DFT results

* tetragonal rutile VO2(100) surface, 11.3 Å film: GGA-PBEsol net magnetic moment 0.33 μB/atom
* CoPtNi(100) surface (space group P4/nmm), 5.3 Å film: GGA-PBEsol (remark: doubtful) net magnetic moment 0.97 μB/atom
* ordered Hf0.5Zr0.5VH4 (space group R-3m): GGA-PBE (remark: doubtful) net magnetic moment 0.22 μB/atom
* calcite-type CoCO3: r²SCAN (remark: not the ground state) net magnetic moment 0.60 μB/atom
* VTaTe4 (space group P2/m): LDA (VWN) net magnetic moment 0.16 μB/atom
* HfCoSi, slab model of the (110) surface, about 8 Å thick (on the ordered crystal's own axes): GGA-PBEsol net magnetic moment 0.00 μB/atom
* Fe2NiO3, slab model of the (001) surface, about 13 Å thick, with Cr for the outermost Fe: GGA-PBE (remark: doubtful) net magnetic moment 1.47 μB/atom
* Ni(001) surface (space group Fm-3m), 8.7 Å film: GGA-PBE net magnetic moment 0.68 μB/atom
* TiO2, (110) film, about 10 Å thick, with Se for the outermost O: GGA-PBEsol net magnetic moment 0.02 μB/atom
* CoCuAl (space group F-43m), (110) surface, 5.8 Å film: WC net magnetic moment 0.24 μB/atom
* CoPt, slab model of the (001) surface, about 9 Å thick ({311} on the underlying cubic axes), with Pd for the outermost Pt: LDA net magnetic moment 1.10 μB/atom
* Fe, slab model of the (111) surface, about 10 Å thick: GGA-PBEsol (remark: doubtful) net magnetic moment 0.19 μB/atom